Calculated properties

r²SCAN-D4//ωB97X-D3(BJ) run on gaseous MoCl2(OEt), name: dichloro(ethoxo)molybdenum (remark: not checked against measurements) finished: IE_v = 8.23 eV, adiabatic ionization energy = 7.68 eV, EA (vertical) = 0.77 eV, adiabatic electron affinity = 1.57 eV, VDE of the anion = 2.51 eV
r²SCAN+rVV10 run on one Bi atom on free-standing pristine monolayer 1T-TiS2, where it lands (remark: this method missed its lab check) finished: absolute out-of-plane displacement from the sheet mid-plane = 3.07 Å
LDA run on perovskite BaTiO3 with 1 Sc and 1 Ta both substituting for Ti per 8 formula units, most favorable arrangement found, cell and ions relaxed, space group Cm (No. 8), referred to pseudo-cubic axes a ≤ b ≤ c (remark: not checked against measurements; the cell is polar, so this may be a frozen ferroelectric's response; includes local shifts around the defects) finished: ionic polarisation using formal charges = 15.7 μC/cm2
a collision-limit estimate on CCSD(T)//PBE0-D3(BJ) run on gas-phase reaction [GaH2(OMe)]2 → 2 GaH2(OMe) (remark: not checked against measurements) finished: log₁₀ of the upper-bound high-pressure-limit rate coefficient in s⁻¹ at 200 °C = -2.1, log₁₀ of the upper-bound high-pressure-limit rate coefficient in s⁻¹ at 300 °C = 1.7, log₁₀ of the upper-bound high-pressure-limit rate coefficient in s⁻¹ at 400 °C = 4.3
ωB97M-V//PBE0-D3(BJ) run on the gas-phase reaction ZnHI → ZnI + H finished: bond dissociation energy at 298 K (as an enthalpy) = 323.4 kJ mol⁻¹, ΔGr at 298 K and 1 bar = 289 kJ mol⁻¹, ΔGr at 500 K and 1 bar = 266 kJ mol⁻¹, ΔGr at 700 K and 1 bar = 242 kJ mol⁻¹
a collision-limit estimate on r²SCAN-D4//PBE0-D3(BJ) run on gas-phase reaction WEtF5 → WF5 + Et (remark: not checked against measurements) finished: log₁₀ of the upper-bound high-pressure-limit rate coefficient in s⁻¹ at 200 °C = -1.9, log₁₀ of the upper-bound high-pressure-limit rate coefficient in s⁻¹ at 300 °C = 2.0, log₁₀ of the upper-bound high-pressure-limit rate coefficient in s⁻¹ at 400 °C = 4.7
rev-vdW-DF2 run on hydrogenation of hfac* by CH3OH* to hfacH* and CH3O* on Ir(111), Hhfac: hexafluoroacetylacetone (enol), hfac: hexafluoroacetylacetonate (remark: this method missed its lab check; a lower minimum lies just before the saddle; the top lies below the separated reactants or products) finished: activation barrier with respect to the separately adsorbed reactants = 0.01 eV
transition-state theory on ωB97M(2)//PBE0-D3(BJ) run on the gas-phase reaction Ge(hmds)2 + H2O → Ge(hmds)(OH) + SiMe3(NHSiMe3), hmds: bis(trimethylsilyl)amido (remark: not checked against measurements; the barrier from the reactants' complex may be much higher) finished: log10 k_eff (s⁻¹) per molecule at 100 Pa co-reactant pressure and 200 °C = -0.5, log10 k_eff (s⁻¹) per molecule at 100 Pa co-reactant pressure and 300 °C = -0.1, log10 k_eff (s⁻¹) per molecule at 100 Pa co-reactant pressure and 400 °C = 0.2
HSE06 on r²SCAN geometries run on gallium zinc oxide (amorphous, 1 Ga per 1 Zn), Zn atom (neighbours O at 1.90, 1.98 and 1.99 Å; nearest metal Zn at 2.91 Å; 1.93 Å from the defect) with the most spin in its sphere at an O vacancy (charge +1; the missing O was bonded to 1 Ga and 2 Zn; nearest metals Ga at 1.6 Å, Zn at 1.9 Å, Zn at 1.9 Å, Zn at 3.4 Å and Zn at 3.5 Å) (remark: a learned potential made the glass; this form is never the stable one in HSE06) finished: s-projected atomic spin population (PAW sphere) = 0.056 electrons, p spin population ρp inside the atom's PAW sphere = 0.053 electrons, l = 2 spin population in the atom's PAW augmentation sphere = 0.005 electrons
vdW-DF2 run on Si(nPr)Cl3 adsorbed on bare Mo(110), coverage 0.89 per nm², reacted: split into SiC3H7 (on Mo) and 3 × Cl (on Mo), 3 Si-Cl bonds opened (remark: the same calculation in r2SCAN+rVV10 missed its lab check; other products may be lower) finished: E_ads for reactive adsorption from the gas phase (negative if exothermic) = -4.22 eV
rev-vdW-DF2//r²SCAN+rVV10 run on (001)-(2×1) surface of Si with a Ge surface layer one atom thick, clean away from the reaction site, reaction Cl* + H* → HCl(g) (recombinative desorption) at the two atoms of one dimer (Ge-Cl and Ge-H), surface supercell of 2.36 nm² (remark: r2SCAN+rVV10 missed its lab check on barriers) finished: activation energy = 1.44 eV, Eb,rev referenced to the adsorbed products = 0.06 eV, energetic span δE, max(Ej − Ei) with state j after state i, desorption included = 1.66 eV
rev-vdW-DF2//r²SCAN+rVV10 run on Co(0001) with 1.2×10¹⁴ cm⁻² Cl adsorbed on the terrace, etch step *CoCl + *Cl → CoCl2(g) (the Co is an adatom, and takes Cl from the terrace), cell area 0.84 nm² (remark: not checked against measurements; the open-shell product is less sure) finished: net reaction energy after product desorption = 3.30 eV, E_des of the gaseous product = 3.23 eV
optB88-vdW//rev-vdW-DF2 run on reaction Ni(tmeda)Cl2* → NiCl2* + tmeda* on Ni/Si-terminated NiSi(111), tmeda: tetramethylethylenediamine (remark: this method puts whole depositions too far uphill) finished: reaction energy with each species adsorbed separately = -1.35 eV
PBE0-D3(BJ)//ωB97X-D3(BJ) run on gas-phase dissociative ionization e⁻ + NbEtF4 → NbF4 + C2H5⁺ + 2 e⁻ (remark: not checked against measurements) finished: 0 K thermochemical limit for the reaction = 10.30 eV
PBEsol on HSE06 geometries run on monoclinic Ga2O3, Mn-for-Ga substitution (Mn_{Ga}), charge +1, spin 3/2, on the Ga site with 6 O at a mean 2.00 Å, about Cs symmetry, nucleus: Ga with 6 O at 1.92 to 2.13 Å, 3.06 Å from the atom with the most spin, mean of 2 alike finished: ⁶⁹Ga quadrupole coupling constant = 15.1 MHz, site spin magnetisation (Voronoi-cell integration) = 0.007 electrons
PBEsol ΔSCF on r²SCAN+rVV10 geometries run on β-Si3N4(0001) with 6.0 NH2 and 6.0 NH per nm², surface N atom (bonded to H and Si, and to Hf of the adsorbate; accepting an H bond from N; 0.1 Å above the adsorbate-free surface's top heavy atom) beside the adsorbed product of the step N-H* + Hf(OtBu)4 → N-Hf(OtBu)3* + tBuOH, coverage 0.67 per nm² (remark: its lab check passed, but had no case like this; the product may have lower forms) finished: N 1s XPS peak position on a binding-energy scale zeroed at the adsorbate-free surface's vacuum level and calibrated with one measured line = 400.59 eV, binding energy offset of the nitrogen 1s photoemission peak from the substrate's own peak = 0.03 eV